DFT results

## AuBi₄Pd₃Sr₂ in P4̄m2, tetragonal
r2SCAN results
calculated band-gap energy: 0.00 eV